First-principles data

## zinc-blende GaP
PET-MAD-S 1.6 (machine-learned potential) results
bulk modulus: 78 GPa
expt.: bulk modulus = 89.3 GPa